When Mo3Pt3Co2 in Pmm2 is calculated with r2SCAN, the magnetization M is 0.44 μ_B/atom.